monoclinic Na₂AcPuTe₄ in P2/m was studied in r²SCAN+rVV10, where its mean Bader effective charge QB of Na equals 0.86 e, its mean Bader effective charge QB of Ac equals 1.90 e, its mean Bader effective charge QB of Pu equals 1.63 e and its mean Bader effective charge QB of Te equals -1.31 e. Within r2SCAN, tetragonal ScNi₉Sb₂ in P4/mmm is found to have a mean Bader effective charge QB of Sc of 1.51 e, a mean Bader effective charge QB of Ni of -0.24 e and a mean Bader effective charge QB of Sb of 0.33 e. Within r2SCAN, rhombohedral KBS₂ in R3̄c is found to have a mean Bader effective charge QB of K of 0.84 e, a mean Bader effective charge QB of B of 1.77 e and a mean Bader effective charge QB of S of -1.31 e. Within r2SCAN, cubic Sc₂OsIr in Fm3̄m is found to have a mean Bader effective charge QB of Sc of 1.57 e, a mean Bader effective charge QB of Os of -1.48 e and a mean Bader effective charge QB of Ir of -1.67 e. Within r2SCAN, orthorhombic Sr₃Ga₂Ge₃ in Cmcm is found to have a mean Bader effective charge QB of Sr of 1.32 e, a mean Bader effective charge QB of Ga of -0.18 e and a mean Bader effective charge QB of Ge of -1.20 e. monoclinic Ag₃Cu₂PuO₆ in C2/m was studied in r²SCAN+U, where its mean Bader effective charge QB of Ag equals 0.54 e, its mean Bader effective charge QB of Cu equals 1.19 e, its mean Bader effective charge QB of Pu equals 2.54 e and its mean Bader effective charge QB of O equals -1.09 e. Within r²SCAN+rVV10, La3GaTe6 in Cmc21 is found to have a mean Bader effective charge QB of La of 1.73 e, a mean Bader effective charge QB of Ga of 0.72 e and a mean Bader effective charge QB of Te of -0.99 e. Within r²SCAN+U, monoclinic ZnVO₃ in C2/c is found to have a mean Bader effective charge QB of Zn of 1.36 e, a mean Bader effective charge QB of V of 2.21 e and a mean Bader effective charge QB of O of -1.19 e.